Computed values

r²SCAN gives Sn3Ge3Pb4 [R3m, no. 160] a theoretical density of 6.878 g/cm^3, an average distance from each atom to its closest neighbor of 2.770 angstrom, a unit-cell parameter a of 4.539 angstrom, a lattice parameter c of 56.95 angstrom and a mean distance between the lead site and the 4 closest atoms of 2.855 angstrom.